Within B2GP-PLYP-D3(BJ)//ωB97X-D3(BJ), the H-loss channel forming CF₃CHI⁻ in DEA to gaseous CF₃CH₂I (parent molecule: 1,1,1-trifluoro-2-iodoethane) (remark: not checked against measurements) is found to have a 0 K thermochemical limit for the reaction of 2.22 eV.

Within ωB97M-V//ωB97X-D3(BJ), the gas-phase dissociative ionization e⁻ + MoO(Me-amd)2 → MoO(Me-amd)⁺ + Me-amd + 2 e⁻ (Me-amd: N,N'-dimethylacetamidinato) (remark: not checked against measurements) is found to have a 0 K thermochemical limit for the reaction of 10.93 eV.

the gas-phase ion-pair formation e⁻ + Htfac → CF3C(OH)CHC(O)CH2⁺ (rearranged) + H⁻ + e⁻ (parent molecule: trifluoroacetylacetone (enol)) was studied in r²SCAN-D4//ωB97X-D3(BJ) (remark: not checked against measurements), where its 0 K thermochemical limit for the reaction equals 11.49 eV.

the formation of the SnH₃⁺/I⁻ ion pair in electron collisions with free SnH₃I molecules was studied in B2GP-PLYP-D3(BJ)//ωB97X-D3(BJ) (remark: not checked against measurements), where its 0 K thermochemical limit for the reaction equals 7.45 eV.

the gas-phase electron-impact dissociative ionization SiOBr₂ + e⁻ → O⁺ + SiBr₂ + 2e⁻ was studied in CCSD(T)//ωB97X-D3(BJ) (remark: not checked against measurements), where its 0 K thermochemical limit for the reaction equals 18.96 eV.

Within ωB97M-V//ωB97X-D3(BJ), the gas-phase DEA reaction CuCl(OH₂) + e⁻ → Cu(OH₂) + Cl⁻ (remark: not checked against measurements) is found to have a 0 K thermochemical limit for the reaction of 1.16 eV.

the gas-phase DI channel e⁻ + GeFI → 2e⁻ + GeI⁺ + F was studied in r²SCAN-D4//ωB97X-D3(BJ) (remark: not checked against measurements), where its 0 K thermochemical limit for the reaction equals 12.57 eV.

gas-phase NCO⁺ formation via e⁻ + TeCl(NCO) → TeCl + NCO⁺ + 2e⁻ was studied in r²SCAN-D4//ωB97X-D3(BJ) (remark: not checked against measurements), where its 0 K thermochemical limit for the reaction equals 14.12 eV.

the gas-phase dissociative ionization e⁻ + WCl2Br3 → WCl2Br2 + Br⁺ + 2 e⁻ was studied in PBE0-D3(BJ)//ωB97X-D3(BJ) (remark: not checked against measurements), where its 0 K thermochemical limit for the reaction equals 13.88 eV.

Within ωB97M-V//ωB97X-D3(BJ), the process e⁻ + GeCl₃(OSiH₃) → GeCl₃⁻ + SiH₃O (DEA, gas phase) (remark: not checked against measurements) is found to have a 0 K thermochemical limit for the reaction of 0.40 eV.

Within PBE0-D3(BJ)//ωB97X-D3(BJ), the gas-phase electron-impact dissociative ionization AsF₂ + e⁻ → F⁺ + AsF + 2e⁻ (remark: not checked against measurements) is found to have a 0 K thermochemical limit for the reaction of 21.91 eV.

Within B2GP-PLYP-D3(BJ)//ωB97X-D3(BJ), the gas-phase DEA reaction CClBr + e⁻ → CBr + Cl⁻ (remark: not checked against measurements) is found to have a 0 K thermochemical limit for the reaction of -0.22 eV.

Within PBE0-D3(BJ)//ωB97X-D3(BJ), the gas-phase dissociative ionization e⁻ + CH2=CMeCOOMe → CH3C(CH2)CO2 + CH3⁺ + 2 e⁻ (parent molecule: methyl methacrylate) is found to have a 0 K thermochemical limit for the reaction of 13.51 eV.

the gas-phase dissociative ionization e⁻ + Ca(OH)2 → Ca(OH)⁺ + OH + 2 e⁻ was studied in ωB97M-V//ωB97X-D3(BJ) (remark: not checked against measurements), where its 0 K thermochemical limit for the reaction equals 10.05 eV.

Within r²SCAN-D4//ωB97X-D3(BJ), the gas-phase DEA reaction ZrI₄ + e⁻ → ZrI₃ + I⁻ (remark: not checked against measurements) is found to have a 0 K thermochemical limit for the reaction of 0.41 eV.

Within r²SCAN-D4//ωB97X-D3(BJ), the gas-phase ion-pair formation e⁻ + W(OMe)2 → W(OMe)⁺ + OCH3⁻ + e⁻ (remark: not checked against measurements; a ground state's spin is unsure) is found to have a 0 K thermochemical limit for the reaction of 10.31 eV.

Within B2GP-PLYP-D3(BJ)//ωB97X-D3(BJ), the gas-phase ion-pair formation e⁻ + CrMe2 → CrMe⁺ + CH3⁻ + e⁻ (remark: not checked against measurements) is found to have a 0 K thermochemical limit for the reaction of 9.20 eV.

the gas-phase dissociative ionization e⁻ + BMe2(NCO) → BMe(NCO) + CH3⁺ + 2 e⁻ was studied in B2GP-PLYP-D3(BJ)//ωB97X-D3(BJ) (remark: not checked against measurements), where its 0 K thermochemical limit for the reaction equals 14.07 eV.

the gas-phase dissociative ionization e⁻ + Si(CH2tBu)(OMe)3 → Si(CH2tBu)(OMe)2 + OCH3⁺ (rearranged) + 2 e⁻ was studied in PBE0-D3(BJ)//ωB97X-D3(BJ) (remark: not checked against measurements), where its 0 K thermochemical limit for the reaction equals 12.30 eV.

the gas-phase dissociative ionization e⁻ + AlCpCl → AlCl + Cp⁺ + 2 e⁻ was studied in B2GP-PLYP-D3(BJ)//ωB97X-D3(BJ) (remark: not checked against measurements), where its 0 K thermochemical limit for the reaction equals 9.78 eV.

Within B2GP-PLYP-D3(BJ)//ωB97X-D3(BJ), the gas-phase dissociative ionization e⁻ + TiF4(NMe3) → TiF4 + NMe3⁺ + 2 e⁻ (remark: not checked against measurements) is found to have a 0 K thermochemical limit for the reaction of 8.74 eV.

Within PBE0-D3(BJ)//ωB97X-D3(BJ), the gas-phase ion-pair formation e⁻ + CoCl2(OH) → CoCl(OH)⁺ + Cl⁻ + e⁻ (remark: not checked against measurements) is found to have a 0 K thermochemical limit for the reaction of 8.42 eV.

the I-loss channel forming CHBrI⁻ in DEA to gaseous CHBrI₂ was studied in CCSD(T)//ωB97X-D3(BJ) (remark: not checked against measurements), where its 0 K thermochemical limit for the reaction equals 0.05 eV.

the gas-phase ion-pair formation e⁻ + Ti(NMe2) → Ti⁺ + NMe2⁻ + e⁻ was studied in PBE0-D3(BJ)//ωB97X-D3(BJ) (remark: not checked against measurements; a ground state's spin is unsure), where its 0 K thermochemical limit for the reaction equals 9.12 eV.

Within r²SCAN-D4//ωB97X-D3(BJ), the gas-phase dissociative electron attachment e⁻ + WCl5(OEt) → WCl4(OEt)⁻ + Cl (remark: not checked against measurements) is found to have a 0 K thermochemical limit for the reaction of 0.09 eV.

Within ωB97M-V//ωB97X-D3(BJ), the gas-phase dissociative electron attachment e⁻ + BCl(NMe2)2 → B(NMe2)2 + Cl⁻ (remark: not checked against measurements) is found to have a 0 K thermochemical limit for the reaction of 1.74 eV.

Within r²SCAN-D4//ωB97X-D3(BJ), the process e⁻ + AlCl(OSiH₃) → AlCl⁻ + SiH₃O (DEA, gas phase) (remark: not checked against measurements) is found to have a 0 K thermochemical limit for the reaction of 3.50 eV.

the gas-phase dissociative ionization e⁻ + SiBr3I → SiBr3⁺ + I + 2 e⁻ was studied in CCSD(T)//ωB97X-D3(BJ) (remark: not checked against measurements), where its 0 K thermochemical limit for the reaction equals 10.50 eV.

Within ωB97M-V//ωB97X-D3(BJ), the gas-phase DI channel e⁻ + MnI₃ → 2e⁻ + MnI₂⁺ + I (remark: not checked against measurements; includes a large, rough spin-orbit shift; spin-contaminated) is found to have a 0 K thermochemical limit for the reaction of 10.21 eV.

Within CCSD(T)//ωB97X-D3(BJ), the gas-phase dissociative ionization e⁻ + SnH(OMe)2 → SnH(OMe)⁺ + OCH3 + 2 e⁻ (remark: not checked against measurements) is found to have a 0 K thermochemical limit for the reaction of 10.44 eV.

Within CCSD(T)//ωB97X-D3(BJ), the gas-phase dissociative ionization e⁻ + PtF2 → PtF⁺ + F + 2 e⁻ (remark: not checked against measurements; a ground state's spin is unsure) is found to have a 0 K thermochemical limit for the reaction of 14.49 eV.

the gas-phase DEA reaction SnCl(OH) + e⁻ → Sn(OH) + Cl⁻ was studied in B2GP-PLYP-D3(BJ)//ωB97X-D3(BJ) (remark: not checked against measurements), where its 0 K thermochemical limit for the reaction equals 0.62 eV.